Simulation summary

gaseous TaHF3⁻, singlet, anion of: trifluorohydridotantalum; r2SCAN-D4//ωB97X-D3(BJ); electronic energy of the triplet state with respect to the singlet state 0.28 eV